WC run on SrAlBi₂ (P4/mmm) finished: density of states within about 0.2 eV of the Fermi level = 0.416 states/eV per atom, mean Fermi velocity = 8.237 10⁵ m/s